DFT results

According to harmonic transition-state theory on r2SCAN+rVV10//rev-vdW-DF2, the reaction BH2F* → BH2* + F* on Rh(211) (remark: the same calculation in rev-vdW-DF2 missed its lab check on barriers; only an estimate, as no saddle converged; the slab's lower magnetic state isn't used) has a log10 of the forward rate constant in s⁻¹ at 200 °C of -9.6, a log10 of the forward rate constant in s⁻¹ at 300 °C of -5.6, a log10 of the forward rate constant in s⁻¹ at 400 °C of -2.8, a log10 of the reverse reaction rate per site in s⁻¹ at unit coverages and 300 °C of -2.2 and a log₁₀ of the surface reaction probability per collision from the gas phase at 300 °C of -0.5.
At the RPBE//r2SCAN+rVV10 level, an inhibitor layer of butanethiol (bound by BuSH → C4H9S* + ½ H2) on bare Cu(110) (1.08 nm² cell) (remark: r2SCAN+rVV10 missed its lab check on layers' densities and losses) shows a ΔE_rxn per added molecule, 0 → 0.9 nm⁻² of -0.55 eV, a ΔE_rxn per added molecule, 0.9 → 1.9 nm⁻² of -0.44 eV, a ΔE_rxn per added molecule, 1.9 → 2.8 nm⁻² of -0.46 eV, a ΔE_rxn per added molecule, 2.8 → 3.7 nm⁻² of -0.42 eV, a ΔE_rxn per added molecule, 3.7 → 4.6 nm⁻² of -0.55 eV and a ΔE_rxn per added molecule, 4.6 → 5.6 nm⁻² of 0.93 eV.
According to transition-state theory on optB88-vdW//r2SCAN+rVV10, the reaction Mo(PhEt)2 → Mo(PhEt)* + PhEt* (Mo(PhEt)2 = bis(ethylbenzene)molybdenum) at a full inhibitor layer of bis(dimethylamino)dimethylsilane (bound by SiMe2(NMe2)2 → SiC6H17N2* + ½ H2; 2.0 per nm²) on Mo(110) (clean surface) (cell footprint 1.54 nm², gas pressure set to 10 Pa) (remark: not checked against measurements; a by-product's leaving isn't counted; a higher saddle may lie on the way; a structure isn't fully relaxed; from a constrained structure, not a true saddle; the inhibitors move aside, over an unknown barrier; with estimated vibrations) has a log10 of the net rate per site in s⁻¹ at 150 °C, ignoring competing reactions of -34.8, a log10 of the net rate per site in s⁻¹ at 250 °C, ignoring competing reactions of -28.3 and a log10 of the net rate per site in s⁻¹ at 350 °C, ignoring competing reactions of -23.9.
According to r2SCAN+rVV10//rev-vdW-DF2, the reaction Ir(MeCp)* → Ir(cyclo[C(CH2)CHCHCHCH])* + H* on Ir(211) (remark: the same calculation in rev-vdW-DF2 missed its lab check) has an intrinsic activation energy of the surface step, from the adsorbed reactant of 0.53 eV.
According to TASK, an O vacancy near the interface of amorphous HfO2 on amorphous InGa3Zn2O8 (2.5 Å into the amorphous InGa3Zn2O8 from interface 1, at a site bonded to 2 Ga + 1 In) (remark: one site in one model; the glass itself may hold the carrier; includes a wider rearrangement of the stack; a lower structure may be missing; the same calculation in HSE06 missed its lab check) has an Et − Ev (+2/0), a-InGa3Zn2O8 of 2.03 eV.
According to rev-vdW-DF2//r2SCAN+rVV10, the reaction ZrCp(NMe2)3 → ZrC11H23N3* (in which the surface's N-Si bond parts; ZrCp(NMe2)3 = (cyclopentadienyl)tris(dimethylamido)zirconium) on amorphous Si3N4 with 4.3 NH2 and 4.3 NH per nm² (1.16 nm² cell) (remark: r2SCAN+rVV10 missed its lab check on barriers; its edge-sharing tetrahedra may be unusually reactive; one patch of a glass that a learned potential made; the slab has a lower form) has a reaction barrier from the adsorbed state of 1.64 eV and an ETS relative to the separated reactants of 0.66 eV.
According to r²SCAN, Al(Zr) in ordered PbZr0.5Ti0.5O3 [R3m] has a r_min(Al–O), charge state q = +1 of 1.80 Å, an off-center displacement of Al (charge state +1) of 0.40 Å, a r_min(Al–O), charge state q = -1 of 1.87 Å and an off-center displacement of Al (charge state -1) of 0.16 Å.
According to optB88-vdW//rev-vdW-DF2, tungsten(II) chloride [Cmce] (remark: not checked against measurements) has a ΔfH at T = 298 K, harmonic, referenced to W(s) + Cl2(g) at p(Cl2) = 1 bar of -0.909 eV atom⁻¹.
According to ωB97M-V//r2SCAN+rVV10, the reaction Ni(Me2amd)2* + 2 H* (on O) → Ni vacancy holding 2 H + Ni(Me2amd)2(g) (Me2amd = N,N'-dimethylacetamidinate) at a top Ni atom (originally bonded to 5 O) on clean NiO(100) slab (surface area of 1.38 nm² per cell) (remark: not checked against measurements; crowded by its periodic images) has a desorption energy of the volatile etch product of 3.30 eV.
According to CCSD(T)//ωB97X-D3(BJ), gaseous P(SH) (name: (sulfanyl)phosphorus) (remark: not checked against measurements; a ground state's spin is unsure) has a vertical ionization energy of 8.37 eV, a first adiabatic ionization energy of 8.27 eV, a vertical electron affinity (VEA) of 1.23 eV and an adiabatic electron affinity of 1.32 eV.
According to optB88-vdW//rev-vdW-DF2, SiH2I2 adsorbed on Si-terminated MnP-type RhSi(011) (axes b < a < c) precovered with 1.9 acac per nm² (1.58 nm² cell, acac: acetylacetonate) (remark: the same calculation in rev-vdW-DF2 missed its lab check on clean surfaces; an adsorbed state may be short-lived; it may split as it lands) has an E_ads (negative if bound) of -0.96 eV.
According to BEEF-vdW on rescaled rev-vdW-DF2 geometries, H absorbed interstitially just beneath the RhAl(110) surface with Al/Rh termination (least strongly bound atom of the H adlayer (10.6 nm⁻², 8 per cell), lowest-energy site at a depth of 2.15 to 4.3 Å, other adatoms remaining on the surface) (remark: the same calculation in rev-vdW-DF2 missed its lab check on pure metals) has a ΔE relative to on-surface H of 1.40 eV.
At the optB88-vdW//rev-vdW-DF2 level, AlFI2* → AlI2* + F* on the Al-terminated Al3Ti(110) surface (remark: this method puts whole depositions too far uphill) shows a ΔE of reaction with adsorbates at infinite separation of 0.36 eV.
According to ωB97M-V/SMD//B3LYP-D4 with no outer waters and a literature proton hydration energy, the acid ionization of [Cr(NH3)2(H2O)4]³⁺ in water to H⁺ and the conjugate base [Cr(NH3)2(OH)(H2O)3]²⁺ (remark: this method missed its lab check; the method's mean absolute error on like measurements is 4.1 log units) has an acid dissociation exponent at 25 °C of -4.0 and a standard Gibbs free energy change for the reaction at 25 °C of -23.0 kJ mol⁻¹.
According to r2SCAN+rVV10, the band of the rock of CH3 bonded to Si (mixed with the antisymmetric Si-C stretch of CH3 bonded to Si; the 3rd highest in wavenumber of 3 such; 2 modes per cell) at the reacting site after the step O-H* + SiMe3(NMe2) → O-SiMe3* + HNMe2 on hydroxylated α-Al2O3(0001), with 15.3 bridging OH per nm² (1.4 nm² cell) (remark: not checked against measurements; the product may have lower forms) has an infrared intensity I⊥ (per cell, field perpendicular to the surface plane) of 10 km/mol.
According to r²SCAN, a Ga atom (bonded to 4 O; 3.68 Å from the defect) at an O vacancy (charge 0; the missing O was bonded to 1 In, 1 Ga and 1 Zn; nearest metals Ga at 1.5 Å, In at 1.7 Å, Zn at 2.0 Å, Ga at 3.1 Å and Zn at 3.5 Å) in amorphous indium gallium zinc oxide with an atomic ratio of In:Ga:Zn = 2:1:1 (remark: such values missed their lab check; a learned potential made the glass; the sign means little, as η is near 1) has a ⁷¹Ga quadrupole coupling C_Q (eQV_zz/h) of 16.4 MHz and a quadrupolar asymmetry of 0.96.
At the r2SCAN+rVV10 level, the reaction P=O + H2O → P(OH)-OH of one molecule with one P=O bond in Si32P4O74 model of phosphosilicate glass with one phosphorus atom per eight silicon atoms (attack on P with 4 O ligands, at one double bond of length 1.45 Å selected for a low TS, its O attached to 1 P) (remark: barely checked against measurements; the glass is a bond-switching model; probably about 0.2 eV too low, to judge by coupled cluster on molecules) shows a barrier height ΔE‡ relative to the infinitely separated molecule and glass of 0.69 eV and an activation energy Ea from the lowest-energy pre-reaction state at the bond of 1.27 eV.
According to r²SCAN, As(Ge) in tetragonal germanium dioxide (minimum-energy configuration at every charge state) (remark: one charge would lose its carrier to a band; not checked against measurements) has a (+/-) level relative to the valence band maximum of 2.66 eV, a ∂(ε(+1/-1) − E_VBM)/∂P of 37 meV/GPa and a shift per unit pressure of the (+1/-1) trap depth measured from the conduction band edge, EC − ET of 14 meV/GPa.
According to optB88-vdW//r2SCAN+rVV10, the reaction C6H6N* + H* → aniline at a full inhibitor layer of aniline (bound by aniline + OH* → C6H6N* + H2O; 2.7 per nm²) on amorphous MoO3 with 4.1 OH per nm² (a model of molybdenum's native oxide) (1.46 nm² cell) (remark: r2SCAN+rVV10 missed its lab check on layers' densities and losses; from a constrained structure, not a true saddle; one patch of a glass that a learned potential made) has a ΔE‡ of 0.66 eV.
According to PBEsol + Boltzmann transport with a constant mean free path, Mo2CoB2 [Immm] (r2SCAN structure, axes a < b < c) (remark: the same calculation in r2SCAN missed its lab check) has a 295 K ordinary Hall coeff. (low field, B along a, − for electrons, + for holes) of 0.143 ×10⁻¹⁰ m³/C, an ordinary RH (B ∥ b, B → 0, 295 K) of -0.679 ×10⁻¹⁰ m³/C, a low-field ordinary RH (295 K, H ∥ c) of 1.79 ×10⁻¹⁰ m³/C and a direction-averaged ordinary low-field Hall coefficient RH at 295 K (negative for electrons) of 0.417 ×10⁻¹⁰ m³/C.
According to CCSD(T)//ωB97X-D3(BJ), the gas-phase dissociative electron attachment e⁻ + 1-C6H12 → CH3CH2CH2CHCHCH2 + H⁻ (parent molecule: 1-hexene) (remark: not checked against measurements) has a reaction threshold energy from thermochemistry at 0 K of 2.89 eV.
At the r2SCAN+rVV10 level, 3-layer WS2 with AbA CaC AcA stacking (anion positions in capital letters, lowest atomic plane first) (remark: not checked against measurements) shows a layer 2 contribution to the CBM (layers counted from the bottom) of 52 % and a layer 3 contribution to the CBM (layers counted from the bottom) of 33 %.
At the ωB97M-V/C-PCM//B3LYP-D4 level, the oxidative attack of CH3C(O)OOH on the Ge–H bond of the SiGe model cluster Ge(SiH3)2F-H in aqueous solution (+3 explicit H2O, 1 M etchant, 1-step oxidation, alternative to the lowest route found) (remark: this method missed its lab check; probably too high, as this functional overestimates saddles with a long O-O bond; ωB97M-V's barriers for Ge and SiGe are far above those from measured etch rates) shows a largest free energy barrier at 25 °C measured from the reactants or any preceding minimum of 130.8 kJ mol⁻¹.
At the scalar-relativistic r2SCAN level, a pair of neutral Tc and Lu atoms in vacuum (positive sign corresponds to δ+ on Lu, lowest electronic state obtained) shows a permanent dipole moment (PDM) at R = 0.8 Å of -0.07 D, a permanent dipole moment (PDM) at R = 0.9 Å of -0.56 D, a permanent dipole moment (PDM) at R = 1 Å of -0.76 D, a permanent dipole moment (PDM) at R = 1.1 Å of -0.66 D, a permanent dipole moment (PDM) at R = 1.2 Å of -0.34 D and a permanent dipole moment (PDM) at R = 1.3 Å of 0.11 D.
At the transition-state theory on r2SCAN+rVV10 level, Si2H6 adsorbed on unpassivated, adsorbate-free p(2x2) Si0.5Ge0.5(100) with buckled surface dimers (A = 1.22 nm² per cell) (remark: not checked against measurements; one random arrangement of the alloy) shows an Arrhenius activation energy of molecular desorption at 250 °C of 0.54 eV, a log10 of the attempt frequency for molecular desorption in s⁻¹ at 250 °C of 15.8, a lg(k_des/s⁻¹), molecular desorption, T = 150 °C of 9.4, a lg(k_des/s⁻¹), molecular desorption, T = 250 °C of 10.6, a lg(k_des/s⁻¹), molecular desorption, T = 350 °C of 11.5 and a lg(k_des/s⁻¹), molecular desorption, T = 450 °C of 12.0.
According to HISS, one added water molecule (whole or as two hydroxyls) in amorphous Ga-Zn oxide (Ga:Zn = 5:1) (at a site beside a void where it rests at charge 0 as two hydroxyls, with O bonded to Ga at 1.90 Å, Ga at 1.93 Å, Zn at 2.18 Å, and O bonded to Ga at 1.89 Å) (remark: a learned potential made the glass; not checked against measurements, and a related check on crystals missed; one site in one model; includes a lasting rearrangement of the glass) has an E_2OH − E_molecule of -0.07 eV.
According to ωB97M-V/SMD//B3LYP-D4, the aqueous cleavage of the Si-O bond of Si(OH)3-OSi(OH)F2 (a cluster model of SiO2) by OH⁻ (3 further explicit waters, etchant at 1 mol/L, associative path) (remark: this method missed its lab check) has a gas-phase electronic contribution to ΔG‡ at 25 °C of 58.8 kJ mol⁻¹, an implicit solvation term in ΔG‡ (25 °C) of 10.5 kJ mol⁻¹, a zero-point energy contribution to the Gibbs free energy of activation at 25 °C of -5.1 kJ mol⁻¹, a thermal contribution to the activation enthalpy (excluding zero-point energy) at 25 °C of -4.7 kJ mol⁻¹ and a -TΔS term in the Gibbs free energy barrier at 25 °C of 10.1 kJ mol⁻¹.
At the PBE0-D3(BJ) level, gaseous Hf(NMe2)2(OiPr)2 shows a dipole moment μ of 0.25 D, an ε_HOMO of -5.71 eV, a theoretical E_LUMO − E_HOMO of 5.42 eV, a zero-point vibrational energy of 939.7 kJ mol⁻¹, a standard-state entropy at 298 K of 695 J/(mol K) and a harmonic vibrational frequency of the most intense IR band of 2964 cm-1.
According to LDA, GaN in the flat-layer P6_3/mmc-type hexagonal structure (planarity imposed), 16.7% of cation sites occupied by Gd (in-plane lattice fixed to that of wurtzite (0001) at -2% biaxial strain, one Ga40Gd8N48 special quasirandom structure) (remark: not checked against measurements) has an a of 3.197 Å and a c-axis lattice constant of 5.695 Å.
According to r2SCAN+rVV10, Ca-Ti co-doped wurtzite AlN with 25% Ca and 25% Ti on the cation sites (zero stress, one Al24Ca12Ti12N48 special quasirandom structure (SQS), single-domain) (remark: not checked against measurements) has an elastic constant C11 of 248 GPa, an elastic constant C12 of 133 GPa, an elastic constant C13 of 115 GPa, an elastic constant C33 of 195 GPa and an elastic constant C44 of 78 GPa.
According to scalar-relativistic LDA, an isolated pair of neutral Na and Kr atoms (lowest electronic state found, relative to the separate atoms) (remark: not checked against measurements) has an interatomic potential at 3 Å of 0.018 eV, an interatomic potential at 3.25 Å of -0.018 eV and an interatomic potential at 3.5 Å of -0.034 eV.
At the scalar-relativistic r2SCAN level, a pair of neutral Ar and In atoms in vacuum (positive sign corresponds to δ+ on In, lowest electronic state obtained) shows a permanent dipole moment (PDM) at R = 0.25 Å of 1.73 D, a permanent dipole moment (PDM) at R = 0.3 Å of 2.25 D, a permanent dipole moment (PDM) at R = 0.35 Å of -2.68 D, a permanent dipole moment (PDM) at R = 0.4 Å of -4.11 D, a permanent dipole moment (PDM) at R = 0.45 Å of -3.48 D and a permanent dipole moment (PDM) at R = 0.5 Å of -3.13 D.